Simulation summary

bilayer of HfSSe (S-Hf-Se from the bottom) on GaSe in AbbA AbC stacking, sites lettered from the bottom, anions in capitals, strained to a common lattice by rev-vdW-DF2 (remark: not checked against measurements; sensitive to the choice of valence shells) -> energy difference from the AbbA BcA-stacked bilayer 67.26 meV per unit cell, interlayer spacing d (between the facing atomic planes) 3.656 Å
bilayer of PtSSe (S-Pt-Se from the bottom) on GaS midway between AbbA BcA and AbbA CaB stacking, sites lettered from the bottom, anions in capitals, strained to a common lattice by r2SCAN+rVV10 (remark: not checked against measurements) -> energy difference from the AbbA BcA-stacked bilayer 19.18 meV per unit cell, interlayer spacing d (between the facing atomic planes) 3.168 Å, potential step (top vacuum minus bottom vacuum) 586.4 mV